DFT results

crystal	space group	method	computed smallest direct gap [eV]
Be2CdZn2S5	R3m	r2SCAN+SOC	2.626